Relaxed structures from a DFT study of these cases:
- an O vacancy with added H near the interface of amorphous ZrO2 on amorphous Al2O3
- an O vacancy near the interface of amorphous ZrO2 on amorphous Al2O3

They can include metastable forms and reference structures, such as a clean host or a free molecule. Learned potentials proposed many of the starting structures, and made any amorphous part.

A periodic cell (Al52HO157Zr40, charge +2, net moment 1 μB), relaxed in r2SCAN:
250
Lattice="11 0 0 0 11 0 0 0 23.5601" pbc="T T T"
O 0.686 4.528 0.102
Zr 10.997 6.565 0.155
Zr 1.095 9.483 0.307
Zr 4.587 2.26 0.438
O 2.299 0.154 0.519
O 9.58 3.106 0.504
O 3.808 5.376 0.497
O 6.957 7.202 0.534
Zr 8.092 1.796 0.785
O 9.902 8.222 0.969
Zr 7.927 8.891 0.996
Zr 4.398 10.004 1.049
O 1.372 7.635 1.433
O 4.294 7.747 1.441
O 8.5 10.925 1.392
O 0.809 1.93 1.617
O 7.424 4.948 1.572
O 6.218 9.788 1.758
Zr 5.377 5.756 1.899
O 4.286 1.041 1.999
O 4.978 3.645 2.041
Zr 10.97 3.79 2.128
O 10.171 5.79 2.076
O 0.582 9.955 2.258
O 6.926 1.615 2.572
Zr 2.005 0.604 2.736
O 3.189 9.823 2.706
Zr 10.615 8.161 2.91
O 1.644 4.287 2.979
O 8.455 8.945 3.07
Zr 8.329 5.344 3.348
Zr 2.95 7.87 3.257
O 3.927 6.096 3.377
O 6.657 6.67 3.377
Zr 7.401 10.767 3.369
Zr 5.171 2.332 3.599
O 9.516 3.593 3.599
O 1.179 7.051 3.932
O 3.256 1.606 4.103
O 9.008 0.704 4.225
O 6.977 3.939 4.216
O 9.416 6.975 4.327
O 0.949 0.762 4.459
Zr 2.695 4.842 4.534
O 6.057 9.593 4.453
O 4.44 3.851 4.743
O 10.946 9.046 4.807
Zr 7.47 7.938 4.863
Zr 8.346 2.511 5.036
O 6.458 1.501 5.194
O 3.425 8.299 5.192
Zr 10.381 10.834 5.499
O 1.706 3.366 5.616
O 8.52 9.559 5.708
O 7.547 6.01 5.751
Zr 0.101 7.151 5.753
Zr 2.342 1.417 5.957
Zr 5.902 4.709 5.993
O 1.699 5.848 6.072
Zr 4.791 9.445 6.119
O 4.184 0.416 6.28
O 10.035 1.967 6.275
O 10.225 5.408 6.457
O 4.254 5.87 6.478
O 6.453 8.291 6.628
O 7.743 3.521 6.726
O 1.362 10.841 6.747
O 4.897 3.232 7.21
Zr 0.729 4.162 7.228
O 1.043 8.063 7.318
Zr 5.795 1.378 7.415
Zr 2.925 6.893 7.514
O 7.808 0.759 7.64
Zr 8.472 5.346 7.608
Zr 7.883 9.518 7.641
O 9.976 10.437 7.555
O 1.604 2.357 7.906
O 8.951 7.542 7.911
O 3.704 8.742 7.951
O 5.85 10.307 7.95
O 6.418 5.312 8.053
Zr 9.548 1.591 8.232
O 10.016 3.736 8.422
Zr 0.783 9.852 8.367
O 1.535 5.566 8.528
O 3.997 0.969 8.889
Zr 5.063 4.205 9.021
O 6.174 2.426 9.243
O 3.948 6.188 9.449
O 0.045 0.726 9.493
Zr 4.369 10.007 9.489
O 8.585 9.521 9.646
O 3.176 3.699 9.742
O 8.675 5.602 9.65
Zr 2.277 1.779 9.756
O 2.214 10.392 9.84
Zr 9.501 7.506 9.945
O 0.275 8.575 9.982
O 8.957 2.16 10.125
O 5.943 8.465 10.13
Zr 2.039 5.347 10.483
O 0.811 3.69 10.638
Zr 9.626 4.025 10.617
O 5.773 10.914 10.796
Zr 5.671 1.885 11.121
O 5.578 4.121 11.078
O 10.78 6.081 11.104
Zr 4.75 7.153 11.057
O 3.656 8.84 11.211
Zr 7.351 9.678 11.224
Zr 10.209 0.839 11.417
O 3.738 1.712 11.436
Zr 1.599 9.089 11.491
O 8.52 7.882 11.642
O 1.327 1.424 11.727
O 8.23 0.404 11.972
O 3.13 6.132 12.109
O 8.308 4.415 12.182
O 6.3 6.507 12.249
O 10.207 2.671 12.299
Al 6.591 4.747 12.325
O 10.971 10.106 12.269
Al 0.905 3.14 12.37
Al 2.798 1.238 12.879
Al 10.762 6.226 12.877
O 6.51 2.175 12.954
Al 7.634 7.356 13.149
O 0.737 4.775 13.198
O 1.008 7.531 13.226
O 7.006 9.101 13.178
O 2.196 10.496 13.336
Al 8.16 1.346 13.549
O 2.215 2.856 13.574
O 9.137 6.291 13.704
O 4.317 0.647 13.768
Al 2.85 6.584 13.834
O 9.824 0.654 13.952
H 0.71 8.171 13.999
Al 0.384 10.654 14.044
O 6.652 4.596 14.094
O 3.591 8.213 14.108
Al 8.439 4.536 14.194
Al 5.654 1.563 14.399
Al 3.636 10.04 14.422
O 8.685 2.806 14.487
O 4.44 5.872 14.575
O 7.043 0.485 14.741
Al 1.531 4.082 14.848
Al 6.883 9.71 14.827
O 6.83 7.345 14.913
O 0.304 9.201 15.027
Al 10.24 2.084 15.129
O 0.843 1.114 15.151
O 2.002 5.818 15.244
Al 4.956 7.561 15.161
Al 5.407 4.608 15.327
O 5.22 9.493 15.423
O 10.836 3.826 15.488
O 5.219 2.788 15.613
O 8.288 9.231 15.822
O 3.143 10.857 15.934
O 8.431 5.215 15.984
Al 8.224 7.314 16.103
Al 2.201 1.346 16.236
O 2.383 3.19 16.172
O 9.982 7.091 16.391
O 9.585 1.257 16.554
Al 10.234 5.185 16.624
Al 0.106 8.454 16.588
Al 9.093 10.525 16.7
O 4.307 7.321 16.793
Al 2.266 6.251 16.996
O 5.828 4.931 17.06
Al 4.305 10.319 17.217
O 1.632 7.904 17.343
Al 5.485 2.376 17.392
Al 7.61 4.713 17.529
O 0.708 5.501 17.537
O 5.339 0.687 17.639
O 7.205 2.898 17.59
O 10.411 9.802 17.615
O 7.337 7.166 17.654
Al 8.512 1.777 17.813
O 7.953 0.09 17.914
O 2.486 1.548 17.938
Al 2.506 3.391 17.971
Al 5.579 7.599 17.966
O 9.539 4.386 18.119
O 3.162 5.174 18.09
O 5.457 9.31 18.178
O 2.916 10.086 18.385
O 4.37 3.16 18.584
Al 4.867 4.971 18.639
Al 2.091 8.661 18.869
Al 6.703 10.344 18.88
O 1.115 3.544 19.122
Al 0.124 5.053 19.222
O 7.57 5.162 19.272
O 5.268 6.588 19.338
Al 10.646 10.402 19.338
O 9.151 2.106 19.375
Al 7.967 7.02 19.439
Al 2.629 0.521 19.451
O 9.688 6.909 19.638
O 7.563 8.918 19.622
O 0.802 0.645 19.702
Al 8.762 3.889 19.81
O 0.596 8.994 19.756
O 1.068 6.251 20.201
O 2.98 7.944 20.185
O 6.625 0.471 20.31
Al 0.913 2.31 20.373
O 5.273 4.437 20.441
O 2.672 2.015 20.48
O 9.402 10.777 20.516
Al 3.894 3.233 20.605
Al 10.956 7.583 20.589
Al 8.218 1.292 20.711
O 10.215 4.284 20.741
O 3.687 10.661 20.756
O 7.766 3.049 21.042
Al 2.638 6.331 21.019
Al 5.721 6.086 21.125
O 7.229 7.024 21.145
Al 7.182 8.762 21.331
O 2.908 4.555 21.354
Al 3.918 8.918 21.361
Al 5.205 0.323 21.468
O 4.979 2.248 21.625
O 5.602 9.403 21.686
Al 6.313 3.468 21.838
O 4.333 6.963 21.892
O 0.377 2.418 22.078
O 0.07 8.105 22.29
Al 9.485 10.614 22.271
O 8.445 1.016 22.47
Al 10.298 3.872 22.539
O 6.376 5.084 22.537
O 8.323 9.309 22.555
O 1.979 6.414 22.737
O 9.364 5.524 22.93
O 3.109 8.905 23.049
O 0.023 10.959 23.014
Al 2.459 4.56 23.129
O 5.059 0.365 23.245
Al 1.226 1.536 23.446
O 2.711 2.786 23.437
O 6.53 2.717 23.501
Al 7.701 5.704 23.509
Al 3.475 7.101 23.524

A periodic cell (Al52HO157Zr40, charge +2, net moment 1 μB), relaxed in r2SCAN:
250
Lattice="11 0 0 0 11 0 0 0 23.5601" pbc="T T T"
O 0.712 4.508 0.104
Zr 0.015 6.537 0.177
Zr 1.126 9.467 0.289
Zr 4.617 2.224 0.419
O 2.326 0.134 0.51
O 9.608 3.078 0.509
O 3.829 5.365 0.507
O 6.958 7.193 0.506
Zr 8.111 1.777 0.798
O 9.88 8.164 0.998
Zr 7.924 8.874 1.033
Zr 4.42 9.99 1.054
O 1.38 7.639 1.427
O 4.309 7.736 1.45
O 8.526 10.904 1.386
O 0.849 1.915 1.624
O 7.446 4.946 1.564
O 6.228 9.785 1.794
Zr 5.399 5.729 1.892
O 4.3 1.017 1.987
O 4.996 3.616 2.029
Zr 10.995 3.769 2.136
O 10.19 5.743 2.077
O 0.592 9.958 2.246
O 6.941 1.589 2.567
Zr 2.025 0.582 2.743
O 3.201 9.802 2.715
Zr 10.641 8.194 2.91
O 1.665 4.284 2.989
O 8.465 8.96 3.095
Zr 8.359 5.339 3.341
Zr 2.98 7.856 3.274
O 3.957 6.079 3.385
O 6.684 6.676 3.357
Zr 7.417 10.765 3.423
Zr 5.19 2.297 3.584
O 9.54 3.583 3.609
O 1.185 7.099 3.916
O 3.291 1.545 4.115
O 9.05 0.717 4.225
O 6.997 3.924 4.199
O 9.431 6.981 4.313
O 0.973 0.731 4.476
Zr 2.738 4.816 4.541
O 6.046 9.571 4.467
O 4.467 3.807 4.729
O 10.939 9.053 4.833
Zr 7.479 7.932 4.857
Zr 8.365 2.51 5.036
O 6.495 1.453 5.166
O 3.43 8.263 5.234
Zr 10.39 10.833 5.528
O 1.755 3.322 5.61
O 7.562 6.002 5.715
Zr 0.096 7.145 5.744
O 8.5 9.6 5.695
Zr 2.359 1.371 5.968
Zr 5.915 4.697 5.963
O 1.678 5.835 6.013
Zr 4.804 9.422 6.149
O 4.199 0.393 6.317
O 10.067 1.996 6.3
O 10.212 5.393 6.419
O 4.229 5.818 6.44
O 6.47 8.279 6.639
O 7.754 3.521 6.714
O 1.363 10.812 6.785
O 4.943 3.209 7.189
Zr 0.695 4.111 7.157
O 1.026 8.035 7.341
Zr 5.808 1.361 7.441
Zr 2.908 6.885 7.473
O 7.821 0.769 7.646
Zr 8.473 5.351 7.585
Zr 7.882 9.53 7.639
O 9.975 10.435 7.583
O 1.566 2.318 7.915
O 8.965 7.556 7.891
O 6.423 5.326 7.988
O 3.703 8.719 7.972
O 5.856 10.291 7.988
Zr 9.561 1.601 8.258
O 10.001 3.767 8.43
O 1.555 5.479 8.428
Zr 0.775 9.823 8.413
O 4.02 0.972 8.937
Zr 5.111 4.206 8.991
O 6.191 2.414 9.261
O 4.024 6.132 9.429
O 0.02 0.719 9.542
Zr 4.324 9.994 9.52
O 8.588 5.624 9.629
O 3.231 3.624 9.65
O 8.512 9.514 9.658
Zr 2.237 1.716 9.752
O 2.199 10.43 9.837
Zr 9.43 7.522 9.947
O 8.967 2.188 10.139
O 0.225 8.58 10.059
O 5.869 8.473 10.184
Zr 2.154 5.266 10.328
O 0.84 3.704 10.631
Zr 9.604 4.098 10.608
O 5.685 10.909 10.876
Zr 5.57 1.9 11.118
O 5.547 4.135 11.067
O 10.643 6.094 11.089
Zr 4.677 7.157 11.071
O 3.542 8.811 11.236
Zr 7.295 9.704 11.258
Zr 10.14 0.903 11.461
O 3.642 1.722 11.483
Zr 1.485 9.029 11.646
O 8.468 7.909 11.672
O 1.252 1.424 11.8
O 8.159 0.45 11.97
O 8.27 4.469 12.169
O 3.034 5.996 12.151
O 10.177 2.796 12.3
Al 0.881 3.134 12.33
Al 6.554 4.78 12.306
O 6.234 6.542 12.254
O 10.887 10.127 12.31
H 1.545 5.266 12.771
Al 10.666 6.446 12.827
Al 2.713 1.27 12.942
O 6.418 2.206 12.947
O 0.702 4.9 13.135
O 1.066 7.541 13.054
Al 7.557 7.393 13.179
O 6.949 9.139 13.216
O 2.114 10.476 13.37
Al 8.079 1.422 13.54
O 2.19 2.999 13.537
O 9.098 6.354 13.712
Al 2.822 6.673 13.847
O 4.199 0.71 13.865
O 9.8 0.791 13.854
O 6.631 4.664 14.07
O 3.586 8.258 14.108
Al 0.293 10.717 14.064
Al 8.406 4.596 14.177
Al 5.585 1.608 14.428
Al 3.574 10.06 14.45
O 8.636 2.867 14.488
O 4.409 5.946 14.599
O 6.998 0.546 14.723
Al 1.579 4.055 14.936
O 6.788 7.331 14.931
Al 6.854 9.785 14.868
O 0.877 1.233 15.04
Al 10.219 2.156 15.078
O 1.986 5.819 15.229
Al 4.949 7.611 15.187
Al 5.407 4.693 15.314
O 10.843 3.889 15.414
O 5.184 9.537 15.439
O 10.816 9.677 15.399
O 5.183 2.909 15.554
O 8.226 9.222 15.826
O 8.434 5.237 15.97
O 2.995 10.741 15.973
Al 8.207 7.355 16.104
O 2.4 3.151 16.206
Al 2.162 1.294 16.262
O 9.983 7.115 16.376
O 9.658 1.255 16.499
Al 9.329 10.453 16.549
Al 10.228 5.218 16.607
Al 0.06 8.486 16.689
O 4.334 7.395 16.834
Al 2.245 6.257 17
O 5.847 4.938 17.061
Al 4.33 10.308 17.182
O 5.24 0.774 17.311
Al 5.479 2.441 17.307
O 1.63 7.931 17.331
O 7.226 2.869 17.518
Al 7.634 4.674 17.503
O 0.702 5.515 17.53
Al 8.503 1.688 17.735
O 7.364 7.178 17.676
O 8.01 0.008 17.784
O 10.346 9.718 17.817
O 2.435 1.519 17.961
Al 2.528 3.362 17.998
Al 5.62 7.644 18
O 9.56 4.367 18.083
O 3.175 5.181 18.061
O 5.556 9.377 18.192
O 2.985 10.069 18.42
O 4.375 3.161 18.568
Al 4.88 4.987 18.628
Al 2.127 8.657 18.882
Al 6.927 10.229 18.894
O 1.133 3.557 19.128
Al 0.118 5.066 19.226
O 7.603 5.122 19.248
O 9.122 2.055 19.312
O 5.302 6.593 19.347
Al 8.03 6.952 19.441
Al 10.67 10.377 19.435
Al 2.647 0.501 19.476
O 9.764 6.818 19.633
O 7.701 8.838 19.675
O 0.825 0.629 19.768
Al 8.79 3.83 19.767
O 0.665 8.978 19.836
O 6.674 0.428 20.247
O 1.113 6.223 20.213
O 3.031 7.913 20.175
Al 0.945 2.318 20.381
O 5.31 4.423 20.42
O 2.706 2.018 20.47
Al 3.941 3.218 20.596
Al 0.002 7.548 20.611
O 9.411 10.774 20.574
Al 8.24 1.273 20.7
O 10.23 4.228 20.726
O 3.707 10.649 20.784
O 7.804 3.027 21.033
Al 2.68 6.31 21.027
Al 5.745 6.059 21.127
O 7.281 6.955 21.155
Al 5.26 0.283 21.438
O 2.959 4.538 21.363
Al 7.232 8.69 21.368
Al 3.953 8.899 21.354
O 5.031 2.214 21.597
O 5.65 9.367 21.637
Al 6.354 3.44 21.834
O 4.368 6.944 21.901
O 0.408 2.405 22.088
O 0.079 8.074 22.315
Al 9.47 10.614 22.331
O 8.416 1.006 22.478
Al 10.315 3.849 22.538
O 6.383 5.052 22.542
O 8.339 9.282 22.592
O 2.007 6.397 22.742
O 9.385 5.497 22.924
O 3.141 8.887 23.043
O 0.028 10.947 23.039
Al 2.487 4.543 23.132
O 5.103 0.325 23.227
O 2.745 2.768 23.433
Al 1.254 1.523 23.452
O 6.552 2.701 23.502
Al 7.717 5.696 23.491
Al 3.502 7.087 23.528

A periodic cell (Al52HO157Zr40, charge -1), relaxed in r2SCAN:
250
Lattice="11 0 0 0 11 0 0 0 23.5601" pbc="T T T"
O 0.714 4.495 0.13
Al 3.28 7.119 0.089
Zr 0.033 6.55 0.155
Zr 4.625 2.222 0.415
Zr 1.121 9.442 0.405
O 9.61 3.088 0.506
O 3.727 5.384 0.531
O 7.124 7.26 0.471
O 2.315 0.126 0.586
Zr 8.146 1.76 0.825
O 10.136 8.267 1.06
Zr 8.076 8.909 1.067
Zr 4.491 9.951 1.065
O 1.701 7.528 1.248
O 4.396 7.74 1.417
O 8.637 10.909 1.375
O 0.84 1.915 1.642
O 7.438 4.967 1.59
O 6.333 9.805 1.749
Zr 5.344 5.74 1.875
O 4.345 1.029 1.984
O 4.997 3.617 1.974
O 10.242 5.85 2.115
Zr 0.007 3.784 2.152
O 0.765 9.78 2.409
O 6.964 1.566 2.556
O 3.339 9.83 2.734
Zr 2.063 0.563 2.766
O 1.626 4.276 3.055
Zr 10.665 7.976 3.095
O 8.494 8.904 3.11
O 6.64 6.686 3.335
Zr 3.02 7.878 3.283
Zr 8.275 5.309 3.42
O 3.952 6.079 3.361
O 9.479 3.565 3.54
Zr 7.415 10.735 3.481
Zr 5.176 2.314 3.561
O 1.313 7 3.87
O 9.105 0.705 4.095
O 3.276 1.55 4.098
O 6.911 3.86 4.161
O 9.368 6.926 4.389
O 5.996 9.499 4.418
O 0.954 0.764 4.453
Zr 2.625 4.958 4.635
O 4.364 3.814 4.654
Zr 7.425 7.905 4.856
Zr 8.355 2.436 4.968
O 10.881 8.894 4.986
O 6.521 1.33 5.072
O 3.421 8.308 5.243
Zr 10.398 10.806 5.476
O 7.481 5.912 5.631
O 8.394 9.718 5.574
O 1.759 3.425 5.675
Zr 5.809 4.642 5.916
Zr 2.324 1.454 5.973
Zr 4.782 9.493 6.142
O 9.929 1.85 6.232
O 10.087 5.146 6.222
O 4.152 5.845 6.232
O 1.528 5.92 6.21
Zr 10.792 7.123 6.2
O 4.165 0.452 6.267
O 6.478 8.285 6.636
O 7.59 3.388 6.656
O 1.312 10.885 6.745
O 4.798 3.228 7.174
Zr 0.676 4.236 7.3
Zr 3.004 6.951 7.409
O 1.14 8.12 7.427
Zr 5.768 1.428 7.464
Zr 8.424 5.168 7.503
O 9.94 10.383 7.521
O 9.204 7.397 7.556
Zr 7.833 9.638 7.559
O 7.78 0.763 7.718
O 1.464 2.328 7.911
O 6.334 5.292 7.893
O 5.834 10.341 7.889
O 3.768 8.801 7.979
Zr 9.56 1.56 8.25
O 9.842 3.643 8.339
Zr 0.778 9.866 8.409
O 0.183 5.846 8.712
O 3.998 1.01 8.844
Zr 4.992 4.266 9.003
O 6.165 2.509 9.203
O 3.975 6.18 9.341
O 10.988 0.685 9.513
O 8.473 5.557 9.528
O 8.443 9.237 9.459
Zr 4.357 10.053 9.545
Zr 2.266 1.814 9.724
O 3.113 3.687 9.659
Zr 9.564 7.337 9.819
O 2.207 10.416 9.824
Zr 1.799 5.447 9.919
O 0.134 8.678 10.014
O 8.924 2.136 10.132
O 5.777 8.508 10.241
O 0.742 3.741 10.53
O 5.932 0.003 10.595
Zr 9.555 4.076 10.553
O 2.22 7.24 10.783
Zr 5.715 1.917 11.098
O 5.508 4.102 11.062
Zr 4.372 7.256 11.116
Zr 7.345 9.58 11.141
O 10.505 6.009 11.169
Zr 10.202 0.91 11.441
O 3.792 1.649 11.412
O 3.678 9.159 11.427
O 8.49 7.816 11.546
Zr 1.572 9.062 11.52
O 1.354 1.522 11.68
O 8.263 0.331 11.958
O 8.201 4.423 12.124
O 6.165 6.572 12.219
O 10.211 2.765 12.261
Al 0.918 3.278 12.288
Al 6.491 4.848 12.267
O 10.995 10.203 12.27
Al 2.797 1.285 12.853
Al 10.674 6.245 12.887
O 6.519 2.114 12.955
Al 7.571 7.351 13.061
O 0.701 7.688 13.113
O 7.028 9.108 13.143
O 0.648 4.812 13.25
O 2.171 10.55 13.357
Al 8.151 1.315 13.526
O 2.211 2.918 13.527
O 9.034 6.287 13.712
O 4.29 0.68 13.812
Al 3.114 6.472 13.801
O 9.845 0.727 13.921
H 0.46 8.253 13.911
O 6.613 4.608 14.042
Al 0.389 10.713 14.039
Al 8.389 4.529 14.099
O 3.576 8.233 14.253
Al 5.673 1.536 14.417
Al 3.601 10.059 14.427
O 8.665 2.819 14.466
O 7.068 0.449 14.742
Al 1.534 4.111 14.812
O 4.534 5.917 14.806
Al 6.915 9.657 14.818
O 6.816 7.427 14.939
Al 10.236 2.118 15.113
O 0.2 9.325 15.091
O 0.849 1.161 15.159
O 2.059 5.825 15.22
Al 4.964 7.631 15.279
Al 5.489 4.603 15.372
O 10.851 3.818 15.515
O 5.254 9.545 15.491
O 5.279 2.805 15.615
O 8.324 9.219 15.833
O 8.419 5.213 15.987
O 3.126 10.838 15.956
Al 8.238 7.295 16.087
Al 2.222 1.35 16.23
O 2.409 3.198 16.156
O 10.007 7.077 16.375
O 9.583 1.25 16.534
Al 10.246 5.174 16.604
Al 0.117 8.459 16.587
Al 9.149 10.505 16.685
O 4.348 7.428 16.924
Al 2.272 6.241 16.966
O 5.881 4.908 17.115
Al 4.385 10.303 17.183
O 1.641 7.896 17.332
Al 5.508 2.403 17.388
Al 7.662 4.683 17.547
O 0.73 5.479 17.519
O 5.313 0.735 17.553
O 7.24 2.877 17.614
O 7.388 7.181 17.69
O 10.428 9.784 17.661
Al 8.529 1.737 17.821
O 8.005 0.045 17.935
O 2.5 1.556 17.938
Al 2.528 3.398 17.953
O 9.575 4.365 18.114
O 3.199 5.186 18.07
Al 5.649 7.644 18.054
O 5.559 9.361 18.253
O 2.987 10.066 18.377
O 4.394 3.175 18.61
Al 4.898 4.991 18.658
Al 2.157 8.639 18.851
Al 6.865 10.255 18.985
O 1.157 3.537 19.134
Al 0.159 5.05 19.211
O 7.629 5.138 19.284
Al 2.694 0.499 19.435
O 9.18 2.089 19.378
O 5.322 6.587 19.392
Al 10.706 10.381 19.36
Al 8.025 6.964 19.476
O 9.754 6.851 19.646
O 0.862 0.625 19.712
O 7.672 8.845 19.726
Al 8.817 3.869 19.818
O 0.663 8.972 19.763
O 1.145 6.242 20.141
O 3.044 7.926 20.171
O 6.701 0.445 20.333
Al 0.986 2.291 20.381
O 2.737 1.983 20.479
O 5.343 4.426 20.464
O 9.465 10.774 20.533
Al 3.963 3.203 20.579
Al 0.027 7.552 20.584
Al 8.279 1.288 20.741
O 10.265 4.272 20.751
O 3.748 10.625 20.752
Al 2.7 6.306 21.003
O 7.827 3.051 21.07
Al 5.719 6.071 21.199
O 7.276 6.939 21.19
O 2.969 4.516 21.33
Al 7.251 8.67 21.44
Al 3.961 8.87 21.393
Al 5.258 0.281 21.464
O 5.044 2.217 21.604
O 5.663 9.351 21.69
Al 6.363 3.451 21.864
O 4.317 6.941 21.939
O 0.422 2.395 22.082
O 0.065 8.062 22.284
Al 9.549 10.605 22.293
O 8.505 1.002 22.483
Al 10.334 3.845 22.555
O 6.363 5.058 22.619
O 1.94 6.337 22.643
O 8.425 9.282 22.586
O 9.402 5.493 22.947
O 3.116 8.914 23.046
O 0.085 10.934 23.04
Al 2.473 4.527 23.102
O 5.084 0.321 23.23
O 2.742 2.75 23.418
Al 1.253 1.502 23.476
O 6.58 2.661 23.497
Al 7.74 5.698 23.531
